Ba4SiP (space group P4/mmm, No. 123)
functional: HSE06
bulk modulus K: 27 GPa

Cd3Zn2SeSTe3 (space group Cm)
functional: PET-MAD-S 1.6 (machine-learned potential)
bulk modulus K: 46 GPa

TaNbRu4Pt2 (space group I4/mmm)
functional: SevenNet-0 (machine-learned potential)
bulk modulus K: 287 GPa

LaPtO4 (space group P-1)
functional: r²SCAN
bulk modulus K: 96 GPa

BaCa5Ga2O2 (space group I4/mmm, No. 139)
functional: HSE06
bulk modulus K: 48 GPa

Ti3SnO8 (space group C222, No. 21)
functional: r²SCAN
bulk modulus K: 190 GPa

Mg3CdZn4Te8 (space group P3m1, No. 156)
functional: PET-OMAD-S (machine-learned potential)
bulk modulus K: 41 GPa

LaScIn4 (space group P6/mmm, No. 191)
functional: HSE06
bulk modulus K: 62 GPa

CuHg2GaTeS3 (space group P1)
functional: PET-OMat-S (machine-learned potential)
bulk modulus K: 52 GPa

Sc3O (space group P63/mcm)
functional: PBEsol
bulk modulus K: 86 GPa

Cu2GaAlTe4 (space group I-4, No. 82)
functional: PET-OMAD-S+D3(BJ) (machine-learned potential)
bulk modulus K: 60 GPa

Ag2HgSnS2Se2 (space group C2, No. 5)
functional: MACE-MPA-0 (machine-learned potential)
bulk modulus K: 44 GPa

RbAgS (space group P63/mmc, No. 194)
functional: PBEsol
bulk modulus K: 37 GPa

Ca3MgSc2Ag6 (space group I4mm, No. 107)
functional: PET-OMAD-S (machine-learned potential)
bulk modulus K: 53 GPa

KRbPdH2 (space group Cmcm, No. 63)
functional: MACE-MPA-0 (machine-learned potential)
bulk modulus K: 18 GPa

Ag2CuSbSe4 (space group I-42m, No. 121)
functional: PET-OMat-S (machine-learned potential)
bulk modulus K: 51 GPa

half-Heusler HfRhAs
functional: PET-OMat-S (machine-learned potential)
bulk modulus K: 141 GPa

Cd2Cu (space group P4/mmm, No. 123)
functional: MACE-MPA-0 (machine-learned potential)
bulk modulus K: 59 GPa

Fe4Pd3Pt (space group C222)
functional: PBEsol
bulk modulus K: 203 GPa

Na3AgAu2F6 (space group C2/m, No. 12)
functional: PET-MAD-S 1.6 (machine-learned potential)
bulk modulus K: 42 GPa

HfSnSe3Te (space group P3m1, No. 156)
functional: r2SCAN+D3(BJ)
bulk modulus K: 31 GPa

Ti6ZnSi (space group Pm-3, No. 200)
functional: PET-OMAD-S (machine-learned potential)
bulk modulus K: 119 GPa

BaCa2O3 (space group Immm)
functional: PBEsol
bulk modulus K: 96 GPa

Rb4Pd2AsP3 (space group Pm, No. 6)
functional: MACE-MPA-0 (machine-learned potential)
bulk modulus K: 25 GPa

ZrRhPtIn (space group I-4m2, No. 119)
functional: PET-OMat-S (machine-learned potential)
bulk modulus K: 161 GPa

Au3Pd2 (space group Immm, No. 71)
functional: EAM (force field)
bulk modulus K: 175 GPa

SrCaAuP (space group F-43m)
functional: r²SCAN
bulk modulus K: 54 GPa

NaInRuH6 (space group P312, No. 149)
functional: MACE-MPA-0 (machine-learned potential)
bulk modulus K: 57 GPa

LiZrRhPb (space group F-43m)
functional: BLYP
bulk modulus K: 99 GPa

Co2RuSn (space group Fm-3m, No. 225)
functional: HSE06
remark: doubtful: the cell is unstable against strain in DFT
bulk modulus K: 147 GPa

ScBi2O4Br (space group P4/mmm, No. 123)
functional: PBEsol
bulk modulus K: 80 GPa

CaAsPN4 (space group Cc)
functional: PET-OMat-S (machine-learned potential)
bulk modulus K: 72 GPa